Q: What does r2SCAN give for tetragonal Rh₂RuScB [P4/mmm, no. 123]?
A: The mean Bader basin volume (Sc) is 10.1 Å³, the mean Bader basin volume (Ru) is 17.4 Å³, the mean Bader basin volume (Rh) is 17.4 Å³ and the mean Bader basin volume (B) is 6.1 Å³.

Task: estimate the r2SCAN result for tetragonal Au₃Yb₅ [I4/mcm, no. 140].
Answer: mean Bader basin volume (Yb) 20.2 Å³ and mean Bader basin volume (Au) 35.4 Å³

Q: What does r2SCAN give for tetragonal CoTi₅Sb₂ [I4/mcm, no. 140]?
A: The mean Bader basin volume (Ti) is 12.3 Å³, the mean Bader basin volume (Co) is 18.5 Å³ and the mean Bader basin volume (Sb) is 29.2 Å³.

Q: What does r2SCAN give for cubic Ta₄Ba₃O₁₂ [Im3̄m, no. 229]?
A: The mean Bader basin volume (Ba) is 20.5 Å³, the mean Bader basin volume (Ta) is 9.6 Å³ and the mean Bader basin volume (O) is 13.4 Å³.

Task: estimate the r2SCAN+U+rVV10 result for triclinic Ta₂CoF₁₂ [P1̄, no. 2].
Answer: mean Bader basin volume (Co) 9.1 Å³, mean Bader basin volume (Ta) 8.7 Å³ and mean Bader basin volume (F) 14.2 Å³

Q: What does r2SCAN give for cubic ZnAuMgY [F4̄3m, no. 216]?
A: The mean Bader basin volume (Y) is 15.4 Å³, the mean Bader basin volume (Mg) is 6.7 Å³, the mean Bader basin volume (Au) is 33.6 Å³ and the mean Bader basin volume (Zn) is 24.4 Å³.

Q: What does r2SCAN+U give for Ca2FeNb2O8 [C2/c]?
A: The mean Bader basin volume (Ca) is 11.5 Å³, the mean Bader basin volume (Fe) is 10.4 Å³, the mean Bader basin volume (Nb) is 9.5 Å³ and the mean Bader basin volume (O) is 13.6 Å³.

Q: What does r2SCAN+rVV10 give for orthorhombic Bi₃Zr₂Hf [Cmcm, no. 63]?
A: The mean Bader basin volume (Hf) is 19.4 Å³, the mean Bader basin volume (Zr) is 17.6 Å³ and the mean Bader basin volume (Bi) is 31.3 Å³.

Task: estimate the r2SCAN result for tetragonal Mn₂SmGe₂ [I4/mmm, no. 139].
Answer: mean Bader basin volume (Sm) 19.2 Å³, mean Bader basin volume (Mn) 14.2 Å³ and mean Bader basin volume (Ge) 22.6 Å³

Q: What does r2SCAN give for Fe4Ni3Pt4 [Immm]?
A: The mean Bader basin volume (Fe) is 10.4 Å³, the mean Bader basin volume (Ni) is 10.7 Å³ and the mean Bader basin volume (Pt) is 17.4 Å³.

Task: estimate the r2SCAN+rVV10 result for triclinic C₁₈H₃₆Cl₄N₈O₆Pt [P1̄, no. 2].
Answer: mean Bader basin volume (N) 13.6 Å³, mean Bader basin volume (H) 6.0 Å³, mean Bader basin volume (Pt) 13.6 Å³, mean Bader basin volume (C) 8.5 Å³, mean Bader basin volume (O) 14.7 Å³ and mean Bader basin volume (Cl) 29.4 Å³

Task: estimate the r2SCAN+rVV10 result for Cs2AgCmBr6 [Fm-3m].
Answer: mean Bader basin volume (Cs) 41.2 Å³, mean Bader basin volume (Ag) 19.1 Å³, mean Bader basin volume (Cm) 19.6 Å³ and mean Bader basin volume (Br) 39.2 Å³